Simulation summary

Q: What does BEEF-vdW give for the (10-10) surface of YbNiAl (P-62m) (22.8 Å film)?
A: The work function is 3.05 eV.

Task: estimate the r²SCAN+SOC result for cubic Au2Al(110) surface (Fm-3m) (8.5 Å slab) (remark: doubtful).
Answer: work function 4.73 eV